DFT results

α-Al2O3 [R-3c], Mg on Al's site next to N on O's site, in its lowest form at each charge / r2SCAN (remark: the supercell may bias an open shell's anisotropy; not checked against measurements) / lowest eigenvalue of the elastic dipole tensor in charge state 0 (positive for lattice expansion): 8.3 eV / P2 (q = 0), elastic dipole tensor eigenvalue with P1 ≤ P2 ≤ P3 (positive for expansion): 9.2 eV / maximum eigenvalue of the elastic dipole tensor Pij for q = 0 (positive = expansive): 16.0 eV
monoclinic HfO2 [P21/c], Sc on Hf's site next to a vacancy of O, in its lowest form at each charge / r2SCAN (remark: not checked against measurements) / P_min (q = -1, EF at VBM), lowest principal value of the elastic dipole tensor Pij (P > 0 for expansion): -3.5 eV / middle of the three eigenvalues of the elastic dipole P, charge state q = -1, Fermi level pinned at the VBM, P > 0 for expansion: -2.2 eV / most positive principal value of the elastic dipole tensor for charge state -1, Fermi level pinned at the VBM (positive for an expansive defect): 2.9 eV